Simulation summary

formula  space group  case  experimental value  functional  remark  result
O vacancy near the interface between amorphous Al2O3 and bixbyite In2O3(001), Al2O3 on top  -  depth 7.2 Å in bixbyite In2O3 (from interface 2), 4-fold In-coordinated site  -  TASK  one site in one model; the same calculation in HSE06 missed its lab check  +2/+1 transition level above the VBM of bixbyite In2O3 2.44 eV; +1/0 transition level above the VBM of bixbyite In2O3 2.38 eV
HCHO adsorbed on Ru(0001) precovered with 1.9 (MeCp) per nm²  -  1.59 nm² cell  -  rev-vdW-DF2  -  q_Bader(ads) -0.64 e; change in surface work function after adsorption 0.01 eV; highest unscaled harmonic adsorbate frequency ω_max 2512 1/cm
indium gallium oxide (amorphous, 1 In per 1 Ga)  -  In atom (with a share of the trapped electrons; neighbours O at 2.18, 2.20, 2.27 and 2.33 Å; nearest metal Ga at 2.60 Å; 2.45 Å from the defect) at interstitial H (charge -1; as a hydroxyl; nearest metals In at 2.4 Å, Ga at 2.6 Å, In at 2.8 Å, Ga at 3.1 Å and Ga at 3.3 Å)  -  r2SCAN  such values missed their lab check, which had only other elements; a learned potential made the glass; metals trap two of the electrons, and in HSE06 such forms are almost never as stable as charge +1; the sign means little, as η is near 1  indium-115 quadrupolar coupling C_Q -327 MHz; η (EFG) 0.90
α-cristobalite SiO2(101) with 4.9 single silanols per nm²  -  O atom (in C10H24N3O3W; bonded to O and C) of the adsorbed product of the step O-W(NtBu)2(NMe2)* + O3 → O-W(NtBu)2(NMeCH2-OOOH)* (earlier: W(NtBu)2(NMe2)2 binds at O-H and loses NMe2 as HNMe2), coverage 0.61 per nm²  -  r²SCAN on r²SCAN+rVV10 geometries  the product may have lower forms  net Bader charge of the oxygen atom in the ground state -0.54 e
polar orthorhombic ZrO2 (space group Pca2₁)  -  (011) film at 0% in-plane biaxial strain, single-domain switching via the tetragonal structure  -  r2SCAN  not checked against measurements  transition-state energy for polarization switching, relative to the initial polar state 41.7 meV per formula unit; ferroelectric polarization Ps along c, half of the total reversal 2P_s 51.7 μC cm⁻²
Sn-O bond breaking by HF2⁻(aq) in SnO modeled as a Sn(OH)-OSnOH cluster  -  with 3 extra explicit water molecules and 1 M etchant, route where the new group first attaches to the metal  -  r²SCAN-D4/SMD//B3LYP-D4  this method missed its lab check; no saddle was found, so a constrained structure stands in for it; includes the metal's uptake of water; the metal may hold too few waters; forms with a further bridge, which can be much lower, were left out  ΔG(TS3, Sn–O cleavage) vs. separated reactants at 25 °C -95.5 kJ/mol
reaction Si2Cl6* → 2 SiCl3* on Ni-terminated δ-Ni2Si(100) (axes b < a < c) precovered with 3.8 CO per nm²  -  A = 1.05 nm²  -  r²SCAN+rVV10//rev-vdW-DF2  the same calculation in rev-vdW-DF2 missed its lab check on clean surfaces' barriers; the layer rearranges into a higher form than its reference, and a lower one may exist; DFT didn't follow the whole path; it binds differently on the clean surface; the clean surface's value is doubtful  difference in gas-referenced transition-state energy between the covered and clean surfaces (covered − clean) 1.63 eV
Zn on Hf's site near the interface of amorphous HfO2 on amorphous InGa3Zn2O8  -  1.0 Å into the amorphous HfO2 from interface 1, at a site bonded to 5 O  -  HSE06  one site in one model; involves a charge at which the stack's own anions bond to each other; not converged with the cell's size; this method missed its lab check  trap energy ET − EV for the 0/-2 transition, with respect to the a-InGa3Zn2O8 valence band 2.01 eV; (0/-2) charge transition level below the CBM of amorphous InGa3Zn2O8 0.85 eV; trap energy ET − EV for the 0/-2 transition, with respect to the a-HfO2 valence band 1.46 eV; (0/-2) charge transition level below the CBM of amorphous HfO2 4.09 eV
vacant O site near the interface of orthorhombic-phase Hf0.5Zr0.5O2(100) on amorphous SiO2  -  located 1.8 Å inside the orthorhombic Hf0.5Zr0.5O2 layer from interface 1  -  HSE06  one site in one model; a metastable level; this method missed its lab check  trap energy above the o-Hf0.5Zr0.5O2 valence band maximum, +1/0 transition 3.99 eV; trap energy above the o-Hf0.5Zr0.5O2 valence band maximum, 0/-1 transition 5.26 eV; trap energy above the o-Hf0.5Zr0.5O2 valence band maximum, -1/-2 transition 5.03 eV
a C dangling bond (backed by three C, a C on a Si site of the top layer) with added SH near the interface of SiO2 on the polar faces of 4H-SiC (model 4)  -  1.1 Å into the 4H-SiC from interface 1, the Si face, (0001), of 4H-SiC against SiO2  -  r2SCAN  one site in one model; one charge is only metastable; a lower structure may be missing; the passivant also bonds to other atoms; its rebonding leaves an atom further out short of a bond; its depth differs with its charge; the same calculation in HSE06 missed its lab check  +2/+1 trap level above the valence band edge of 4H-SiC -0.60 eV; +2/0 trap level above the valence band edge of 4H-SiC -0.44 eV
zinc-blende CdTe  F-43m  substitutional Cu impurity at the Cd site (CuCd), spin state with total moment 1 μB for defect charge 0 and 0 μB for defect charge -1  CdTe (F-43m): defect level above the valence band 0.15 eV (for Cu, acceptor, photoluminescence), defect level above the valence band 147 meV (for Cu, substitutional acceptor, photoluminescence)  HISS  this method missed its lab check  E(-/0) - E_VBM 0.22 eV; E_CBM - E(-/0) 1.63 eV
TiN(111) with NH adsorbed at 100% of the lattice positions that the next N atoms would occupy  -  adsorbed product of the step N-H* + AlMe3 → N-AlMe2* + CH4, adsorption density 1.08 nm⁻²  -  r²SCAN on r²SCAN+rVV10 geometries  an idealized termination; the product may have lower forms  adsorbate-modified work function 3.55 eV
layer of atomic N on the Mo/Si-terminated tetragonal MoSi2(110) surface  -  nitrogen coverage 5.6 nm⁻²  -  RPBE on rescaled rev-vdW-DF2 geometries  the same calculation in rev-vdW-DF2 missed its lab check on pure metals  layer adsorption energy per N atom, referenced to NH3(g) minus 3/2 H2(g), exothermic negative 0.41 eV
the aqueous cleavage of the Si-O bond of Si(OH)2F-OSiH3 (a cluster model of SiO2) by HF2⁻  -  4 further explicit waters, etchant at 1 mol/L, associative path  -  LC-ωPBE-D3(BJ)/SMD//B3LYP-D4  this method missed its lab check; the change with temperature is unreliable  log10 of the pseudo-first-order Eyring rate constant per bond in s⁻¹ at 80 °C and 1 mol/L etchant 5.8
monoclinic Ga2O3  -  Ca–vacancy complex (CaGa–VO), O site: 3-fold Ga coordination, mean distance 1.91 Å, Ga site: 6-fold O coordination, mean distance 2.00 Å, net moment 1 μB (q = +2) and 0 μB (q = +1), metastable geometry for q = +2  -  r2SCAN  one charge would lose its carrier to a band; such energies were too low in their lab check  vertical emission energy for radiative electron capture at charge state +2 2.93 eV
otherwise clean GaN(11-20)  -  reaction NH3(g) + Cl* → NH2* + HCl(g) (exchange with a surface group; the molecule's H atom bonds to the surface group's Cl atom, and the rest of the molecule stays on the surface) at a surface Ga atom, next to one H-capped N atom, supercell area 1.14 nm²  -  HSE06-D3(BJ)//r²SCAN+rVV10  its k-points omit Γ, so the gap may be too wide  theoretical HOMO–LUMO gap of the thin slab before reaction (including surface states) 3.69 eV; energy of the slab's highest occupied state with respect to vacuum prior to reaction -6.79 eV; slab ε_LUMO referenced to the vacuum level (before reaction) -3.11 eV; theoretical thin-slab band gap including surface states after the reaction and removal of any gaseous product 3.54 eV; slab HOMO energy vs. vacuum after reaction (any gas-phase product removed) -6.11 eV; slab LUMO energy relative to vacuum after the reaction step (any gaseous product removed) -2.57 eV
Ir(111) with no preadsorbed species  -  band of the antisymmetric Si-F stretch of F bonded to Si (the lower in wavenumber of 2 such; one mode per cell) at the reacting site before the step F* + SiF3* → SiF4 (earlier: SiF4 dissociates at its bond to F), simulation cell of 1.0 nm²  -  r²SCAN+rVV10  not checked against measurements  out-of-plane IR intensity per cell 10 km/mol
decomposition of surface-bound H2O to surface-bound OH and H on Mo(321) with 9.0 coadsorbed CO per nm²  -  A = 1.11 nm²  -  harmonic transition-state theory on RPBE//rev-vdW-DF2  the layer has a lower arrangement that the search missed; the layer rearranges into a higher form than its reference, and a lower one may exist; the search may have missed a lower arrangement of the layer; any barrier to entering the layer is left out  log10 of the reactive sticking probability at 300 °C, assuming no blocking by the layer -7.0
W(110)-(2×1) with 0.5 ML of O in threefold hollow sites  -  surface W atom (bonded to 2 O and 10 W, and to S of the adsorbate; 1.1 Å below the adsorbate-free surface's top heavy atom) beside reacted EtSH (split into C2H5S (on W) and H (on W)), adsorption density 0.88 nm⁻²  -  r²SCAN ΔSCF on r²SCAN+rVV10 geometries  its lab check passed, but had no case like this; other products may be lower  W 4f7/2 core-level binding energy (CLBE, Fermi-level reference, aligned to one measured peak) 31.88 eV; ΔBE(W 4f7/2) vs. the substrate peak 0.49 eV; initial-state contribution to the W 4f7/2 core-level shift relative to the substrate peak 0.58 eV; W 4f7/2 final-state shift vs. the substrate line -0.09 eV
the reaction Si(CH3)3* → Si(CH3)2* + CH3* on Al/Cu-terminated θ-CuAl2(101)  -  -  -  harmonic transition-state theory on RPBE//rev-vdW-DF2  -  log10(kf/s⁻¹) at 200 °C 3.6; log10(kf/s⁻¹) at 300 °C 5.3; log10(kf/s⁻¹) at 400 °C 6.4; base-10 logarithm of the per-site reverse rate constant in s⁻¹ at 300 °C and unit coverages 6.9
single O vacancy near where Al2O3 meets the In-terminated (001) face of InP  -  5.8 Å into the amorphous Al2O3 from interface 1, the upper cation-terminated (001) face of InP against Al2O3, total charge +1, reaction: H in the O vacancy → the vacancy + H on a nearby anion  -  r2SCAN  one path at one site in one model; not checked against measurements  energy barrier from the initial state to the transition state 2.37 eV
β-Si3N4(0001) with 6.0 × 10¹⁴ Si-H and 6.0 × 10¹⁴ NH cm⁻²  -  etch step (*N)2(*NH)SiH + HF(g) + H2O(g) → (*N)(*NH)SiHF + *NH + H2O(g) (HF breaking the Si-N back bond (to *N), with H2O as the proton's relay), in-plane cell area of 1.50 nm²  -  HSE06-D3(BJ)//r²SCAN+rVV10 with a ωB97M-V cluster correction  r2SCAN+rVV10 missed its lab check on barriers  activation energy from the adsorbed state 0.93 eV; ΔETS vs. isolated reactants 0.03 eV; E(TS) − E(adsorbed products) 0.33 eV
SiO2 on Si0.75Ge0.25(001) pseudomorphic to Si  -  Si atom (bonded to 4 O at 1.61 to 1.63 Å; 5.2 Å from the defect's centre; 1.4 Å into the amorphous SiO2 from the interface) at interstitial H (charge 0; spin moment 1 μB; 0.9 Å into the amorphous SiO2 from the interface) in a stack  -  HSE06 ΔSCF  atoms' shifts narrowly missed their lab check; one small model of the interface; the alloy is an ordered stand-in; the mean of any spin-split line; the frozen core made Si's shifts 12% too large in test molecules; includes this model's interface dipole  Si 2p CLS vs. the mean BE in the defect-free Si0.75Ge0.25 interior 3.71 eV
Ti3SiC2  P6_3/mmc  H interstitial (H_i), p(H2) = 1 bar, compound formation neglected  -  r²SCAN+rVV10 on rescaled r²SCAN geometries  not checked against measurements  base-10 logarithm of the solid solubility of hydrogen at 100 °C in atoms per matrix atom -8.0; base-10 logarithm of the solid solubility of hydrogen at 400 °C in atoms per matrix atom -6.0; base-10 logarithm of the solid solubility of hydrogen at 800 °C in atoms per matrix atom -5.0